Calculated properties

When a Ga atom (bonded to 5 O at 1.85 to 2.19 Å) in amorphous InGaZnO4 (defect-free, quenched sample 1) is calculated with LAK on r2SCAN geometries (remark: such values missed their lab check; a learned potential made the glass), the nuclear quadrupole coupling constant C_Q of ⁷¹Ga is -9.0 MHz.